GaGe2As [#122] by r2SCAN+rVV10 → lattice thermal conductivity along a at 300 K by the Boltzmann equation in r2SCAN 28.05 W/(m K), lattice thermal conductivity along b at 300 K by the Boltzmann equation in r2SCAN 28.05 W/(m K), lattice thermal conductivity along c at 300 K by the Boltzmann equation in r2SCAN 24.94 W/(m K), free path beyond which half of the heat is carried at 300 K by the Boltzmann equation in r2SCAN 188.3 nm, mean lattice thermal conductivity with one isotope of each element at 300 K by the Boltzmann equation in r2SCAN 28.34 W/(m K), share of the heat-carrying phonons' scattering that is by four-phonon collisions at 300 K by the Boltzmann equation in r2SCAN 8.9 %
hexagonal GaN by DFT-r2SCAN → lattice thermal conductivity along a at 300 K by the Boltzmann equation in r2SCAN 229.82 W/(m K), lattice thermal conductivity along b at 300 K by the Boltzmann equation in r2SCAN 229.82 W/(m K), lattice thermal conductivity along c at 300 K by the Boltzmann equation in r2SCAN 232.45 W/(m K), free path beyond which half of the heat is carried at 300 K by the Boltzmann equation in r2SCAN 356.2 nm, mean lattice thermal conductivity with one isotope of each element at 300 K by the Boltzmann equation in r2SCAN 314.80 W/(m K), share of the heat-carrying phonons' scattering that is by four-phonon collisions at 300 K by the Boltzmann equation in r2SCAN 6.0 %; vs lab value: thermal conductivity = 2 W/(cm K) (single crystal, 1e+18 carriers per cm³, in the basal plane, 298 K, n-type, laser flash), thermal conductivity = 225 W/(m K) (wurtzite, along c, low defect density, natural isotopes)
zinc-blende InP [#216] by DFT-r2SCAN → lattice thermal conductivity along a at 300 K by the Boltzmann equation in r2SCAN 74.32 W/(m K), lattice thermal conductivity along b at 300 K by the Boltzmann equation in r2SCAN 74.32 W/(m K), lattice thermal conductivity along c at 300 K by the Boltzmann equation in r2SCAN 74.32 W/(m K), free path beyond which half of the heat is carried at 300 K by the Boltzmann equation in r2SCAN 733.0 nm, mean lattice thermal conductivity with one isotope of each element at 300 K by the Boltzmann equation in r2SCAN 75.02 W/(m K), share of the heat-carrying phonons' scattering that is by four-phonon collisions at 300 K by the Boltzmann equation in r2SCAN 32.2 %; vs lab value: thermal conductivity = 0.68 W/(cm K) (300 K, n-type)
ordered In0.75Al0.25P [#215] by DFT-r2SCAN → lattice thermal conductivity along a at 300 K by the Boltzmann equation in r2SCAN 37.91 W/(m K), lattice thermal conductivity along b at 300 K by the Boltzmann equation in r2SCAN 37.91 W/(m K), lattice thermal conductivity along c at 300 K by the Boltzmann equation in r2SCAN 37.91 W/(m K), free path beyond which half of the heat is carried at 300 K by the Boltzmann equation in r2SCAN 422.3 nm, mean lattice thermal conductivity with one isotope of each element at 300 K by the Boltzmann equation in r2SCAN 38.17 W/(m K), share of the heat-carrying phonons' scattering that is by four-phonon collisions at 300 K by the Boltzmann equation in r2SCAN 17.4 %